DFT results

Be<sub>2</sub>Si<sub>9</sub>S<sub>20</sub>(1 0 0) surface in P-42m
functional: DFT (r2SCAN)
surface energy γ: 0.14 J m-2

Ca<sub>3</sub>Ag<sub>4</sub>I<sub>10</sub>(0 0 1) surface in P-1
functional: DFT (r2SCAN)
remark: perhaps lowered by a distortion
surface energy γ: 0.17 J m-2

RuIr<sub>2</sub>ZnGa<sub>2</sub>SnGe(1 0 3) surface in Pnn2
functional: DFT (r2SCAN)
surface energy γ: 1.41 J m-2

Fe<sub>5</sub>AlB<sub>2</sub>(0 0 1) surface in I4/mcm
functional: DFT (r2SCAN)
surface energy γ: 2.12 J m-2

Bi2Nb9O7 in I4mm, (001) surface
functional: DFT (r2SCAN)
surface energy γ: 0.42 J m-2

V<sub>3</sub>B<sub>7</sub>(11-21) surface in P6/m
functional: DFT (r2SCAN)
surface energy γ: 2.84 J m-2

Bi<sub>2</sub>Ti<sub>2</sub>O<sub>7</sub>(01-13) surface in P3<sub>2</sub>
functional: DFT (r2SCAN)
remark: perhaps lowered by a distortion
surface energy γ: 0.82 J m-2

InGa<sub>2</sub>SnO<sub>6</sub>(1 0 0) surface in Pnnm
functional: DFT (r2SCAN)
surface energy γ: 0.44 J m-2